W on Ga's site with added H near the interface of amorphous HfO2 on amorphous InGa3Zn2O8, 1.5 Å into the amorphous InGa3Zn2O8 from interface 1
functional: r2SCAN
remark: one site in one model; includes a wider rearrangement of the stack; binding against interstitial H probably comes from the glass's unlike sites, not an attraction; not checked against measurements
binding energy relative to interstitial H 4.9 Å into amorphous InGa$_{3}$Zn$_{2}$O$_{8}$, bound positive, midgap Fermi level of amorphous InGa$_{3}$Zn$_{2}$O$_{8}$: 0.88 eV